Calculated properties

Crystal, Symmetry, Case, Functional, Remark, Result
wurtzite gallium mononitride, -, "Fe_Ga–O_N complex, charge 0, spin 2, about Cs symmetry, nucleus: O with 3 Ga at 1.96 to 1.98 Å and 1 Fe at 2.20 Å, part of the defect, 2.2 Å from the atom with the most spin", r²SCAN on HSE06 geometries, in a test radical the isotropic part was over 25% off the all-electron value, ¹⁷O isotropic hyperfine coupling constant -9.74 MHz; anisotropic part b of the ¹⁷O hyperfine interaction (A∥ = a_iso + 2b) -1.62 MHz
monoclinic hafnium(IV) oxide, "P2_1/c, monoclinic", "Sc_Hf–H_i complex, charge -1, spin 1/2, about C1 symmetry, nucleus: O with 1 H at 0.99 Å, 1 Sc at 2.12 Å and 2 Hf at 2.19 to 2.21 Å, 2.19 Å from the atom with the most spin", HSE, this charge is never the stable one, ¹⁷O isotropic hyperfine coupling constant -36.4 MHz; anisotropic part b of the ¹⁷O hyperfine interaction (A∥ = a_iso + 2b) -9.40 MHz; ¹⁷O quadrupolar coupling constant C_Q -5.99 MHz; electric field gradient asymmetry parameter 0.19; Voronoi spin population of the atom 0.053 electrons; local s-channel spin population (PAW-sphere projection) 0.004 electrons
MgO (magnesium monoxide), "Fm-3m, cubic", "Na_Mg–Na_Mg complex, charge 0, spin 1, about D2h symmetry, nucleus: O with 6 Mg at 2.11 to 2.20 Å, 2.65 Å from the atom with the most spin, mean of 2 alike", DD-PBE0 on HSE06 geometries, "HSE06, which gave the structure, may spread the hole too far", ¹⁷O isotropic hyperfine coupling constant -13.0 MHz; anisotropic part b of the ¹⁷O hyperfine interaction (A∥ = a_iso + 2b) -16.0 MHz; ¹⁷O quadrupolar coupling constant C_Q -3.81 MHz; Voronoi spin population of the atom 0.191 electrons
hexagonal La2O3, P-3m1, "N on O's site next to a vacancy of O, charge 0, spin 1/2, on the O site with 6 La at a mean 2.73 Å and the O site with 4 La at a mean 2.39 Å, about Cs symmetry, nucleus: O with 4 La at 2.30 to 2.45 Å, 2.3 Å from the atom with the most spin", HSE, -, ¹⁷O isotropic hyperfine coupling constant -4.70 MHz; anisotropic part b of the ¹⁷O hyperfine interaction (A∥ = a_iso + 2b) -0.71 MHz; ¹⁷O quadrupolar coupling constant C_Q -0.41 MHz; electric field gradient asymmetry parameter 0.11; Voronoi spin population of the atom 0.005 electrons; local s-channel spin population (PAW-sphere projection) 0.001 electrons
monoclinic zirconium(IV) oxide, -, "F_O–Nb_Zr complex, charge +1, spin 1/2, on the O site with 3 Zr at a mean 2.09 Å, about C1 symmetry, nucleus: O with 1 Nb at 1.99 Å and 2 Zr at 2.11 to 2.18 Å, 1.99 Å from the atom with the most spin", r²SCAN on HSE06 geometries, in a test radical the isotropic part was over 25% off the all-electron value, ¹⁷O isotropic hyperfine coupling constant 1.53 MHz; anisotropic part b of the ¹⁷O hyperfine interaction (A∥ = a_iso + 2b) -1.94 MHz
α-aluminum(III) oxide, -, "C_Al–Mg_Al complex, charge +2, spin 1, about C1 symmetry, nucleus: O with 3 Al at 1.79 to 1.87 Å, 2.55 Å from the atom with the most spin", HSE, -, ¹⁷O isotropic hyperfine coupling constant -7.25 MHz; anisotropic part b of the ¹⁷O hyperfine interaction (A∥ = a_iso + 2b) -4.29 MHz; ¹⁷O quadrupolar coupling constant C_Q 3.71 MHz; electric field gradient asymmetry parameter 0.27; Voronoi spin population of the atom 0.057 electrons; local s-channel spin population (PAW-sphere projection) 0.002 electrons
rutile titanium(IV) oxide, "P4_2/mnm, tetragonal", "point defect Pt_Ti, charge +2, spin 1, about C1 symmetry, nucleus: O with 3 Ti at 1.96 to 1.97 Å, 2.76 Å from the atom with the most spin, mean of 3 alike", r²SCAN on HSE06 geometries, in a test radical the isotropic part was over 25% off the all-electron value, ¹⁷O isotropic hyperfine coupling constant -3.16 MHz; anisotropic part b of the ¹⁷O hyperfine interaction (A∥ = a_iso + 2b) -1.56 MHz
HfZrO4 (hafnium zirconate), "Pc, monoclinic", "Ta_Hf–V_O complex, polar orthorhombic phase, Hf and Zr in alternate (001) planes, charge 0, spin 1/2, on the O site with 2 Hf and 2 Zr at a mean 2.19 Å, about C1 symmetry, nucleus: O with 1 Hf at 2.14 Å, 2 Zr at 2.15 to 2.21 Å and 1 Ta at 2.18 Å, 2.18 Å from the atom with the most spin", DD-PBE0 on HSE06 geometries, -, ¹⁷O isotropic hyperfine coupling constant 1.15 MHz; anisotropic part b of the ¹⁷O hyperfine interaction (A∥ = a_iso + 2b) -2.86 MHz; ¹⁷O quadrupolar coupling constant C_Q -2.26 MHz; Voronoi spin population of the atom 0.040 electrons